Computed values

MgZnS2 in #26
functional: r2SCAN+D3(BJ)-ATM
remark: without LO-TO splitting
highest-frequency Γ mode without LO–TO splitting: 362 1/cm

SrGe2I6 in #12
functional: rev-vdW-DF2
remark: doubtful: it includes the strain energy of another functional's geometry
enthalpy of formation: -1.08 eV atom⁻¹

CaHfPt2Sn in #119, on the lattice of CaTiPt2Sn
functional: HSE06 hybrid DFT
computed band gap: 0.00 eV

ZnCdSn2P3As in P1, +2% biaxial strain in the (001) plane
functional: HSE06 hybrid DFT
a-axis length: 5.953 Å
cell length b: 5.974 Å
cell parameter along the c axis: 7.060 Å
D_calc: 4.794 g cm⁻³
mean nearest-neighbor separation: 2.489 Å
min. Cd–1NN distance: 2.578 Å

CoCu3Al2 in #65
functional: r2SCAN meta-GGA
lowest Γ-point phonon frequency excluding acoustic modes (imaginary reported as negative): 152.5 1/cm

YSeF in P63mc
functional: SevenNet-0 (machine-learned potential)
C44: 9.12 GPa
Poisson's ratio from the Hill-averaged bulk and shear moduli: 0.368
polycrystalline longitudinal elastic wave velocity vl: 4.051 km s⁻¹
isotropic aggregate VS: 1.853 km s⁻¹
Debye temperature from elastic constants: 223.4 K

L12 ScRh3
functional: HSE06 hybrid DFT
lowest Γ-point phonon frequency excluding acoustic modes (imaginary reported as negative): 168.1 1/cm

BaSrAuAs in #216
functional: GGA-PBEsol
remark: doubtful
static dielectric constant ε0: 38.7